ordered Hf₀.₂₅Zr₀.₇₅P (P3m1)
functional: DFT-r2SCAN
volume: 18.5 Å³/atom